Computed values

[r²SCAN] CaMgW2O8 (I-4) (remark: doubtful: the cell is unstable against strain in DFT): VRH shear modulus G = 17.80 GPa, Young's modulus (Voigt–Reuss–Hill average) = 50.23 GPa, Poisson's ratio (Hill) = 0.411
[GGA-PBEsol] La₂AgBi (P4/mmm), point defect Cd_Ag, substitution level 1/8: substitution energy E_sub = -0.20 eV
[GGA-PBEsol] (101) Mg₄ScZn₅ surface (P4/mmm), 12.8 Å slab: E_vac − EF = 3.90 eV
[GGA-PBEsol] (100) Hf₆C₃N₂O surface (C2/m), 13.7 Å slab: E_vac − EF = 2.68 eV